- TaNb3Be4B4 (No. 187): HSE06 calculated Eg 0.00 eV
- B2 strontium monoxide(221) slab: r²SCAN (remark: perhaps lowered by a distortion) surface energy σ 0.81 J/m²
- FeIn2SiSe6 (No. 193): r2SCAN+rVV10 volume 24.5 Å^3/atom
- LaYb2N3 (No. 164): r²SCAN formation energy per atom -1.48 eV per atom
- zinc-blende gallium bismide, no spin: r2SCAN+rVV10 formation energy per atom 0.01 eV per atom
- Sc3Co3SnGe2 (P-62m), double counting: fixed, kelvin: 600: PBEsol+DMFT at 600 K with a fixed double counting, paramagnetic DMFT gap in the paramagnetic phase 0.0 eV, DMFT mass enhancement 2.10, DMFT electronic specific heat coefficient per formula unit 50.0 mJ/(mol K²), maximum persistent local moment μ_loc (one Cartesian component, paramagnetic DMFT) 0.70 μ_B, largest instantaneous local magnetic moment along one axis from DMFT 1.53 μ_B
- CoNiPt2 (P4/mmm): r²SCAN maximum local magnetic moment 2.19 μ_B, volume magnetization μ0M 0.82 T, spin polarization ratio at the Fermi energy (absolute value) 68 %, energy gain of the FM state over the most stable alternative spin configuration 34 meV per magnetic atom
- ZnWSiN4 (No. 91): r²SCAN D_calc 7.76 g/cc, ΔE vs. competing phases 343 meV atom⁻¹, energy of cohesion 5.16 eV per atom
- chalcopyrite cadmium germanium diphosphide (No. 122): r²SCAN formation energy per atom -0.17 eV per atom; vs experimental value: formation enthalpy -97.2 kJ/mol
- BaCo2N2 (P-3m1): r²SCAN volume 13.5 Å^3/atom
- Sr4SnO5 (No. 1): r²SCAN volume 17.1 Å^3/atom
- HfMoO5 (No. 92): r2SCAN+rVV10 total magnetic moment per atom 0.00 μB per atom
- AuNbSbTe4 (No. 36): r2SCAN+rVV10 volume 29.9 Å^3/atom
- rock-salt scandium(III) nitride: r²SCAN calculated Eg 0.33 eV; vs experimental value: band gap 0.9 eV
- VPd2 (C2/c): r²SCAN shear modulus 63 GPa, Young's modulus 169 GPa
- Ca2Ru2O7 (Fd-3m): r²SCAN (remark: not an altermagnet) maximum spin polarization of the current over all directions 0.00 %, largest altermagnetic band splitting 0.00 eV, average altermagnetic (AM) splitting of opposite-spin bands 0.000 eV
- T′-neodymium copper oxide (No. 139): r²SCAN bulk modulus K 150 GPa
- Mg2Ti(CN2)N2 (No. 13): r2SCAN+rVV10 volume 10.0 Å^3/atom
- Ti3Mn6Al2Ge2 (No. 166): GGA-PBEsol (remark: the magnetic order is undecided) total magnetic moment per atom 0.30 μB per atom
- YNiTiS5 (No. 1): r2SCAN+rVV10 D_calc 3.77 g/cc, ΔE vs. competing phases 115 meV atom⁻¹, energy of cohesion 5.06 eV per atom, density of states at the Fermi level 0.08 per eV per atom
- Co2CuGe3 (No. 65): r²SCAN D_calc 7.87 g/cc, ΔE vs. competing phases 116 meV atom⁻¹, energy of cohesion 4.12 eV per atom, density of states at the Fermi level 0.51 per eV per atom
- CaLu6SnO12 (R3): HSE06 calculated Eg (with SOC) 5.36 eV, D_calc 8.60 g/cc, ΔE vs. competing phases 53 meV atom⁻¹
- BiCu3O4 (No. 11): r2SCAN+rVV10 D_calc 7.85 g/cc, ΔE vs. competing phases 63 meV atom⁻¹, energy of cohesion 4.16 eV per atom
- Sc2Te3 (scandium sesquitelluride) (No. 12): r2SCAN+rVV10 formation energy per atom -1.44 eV per atom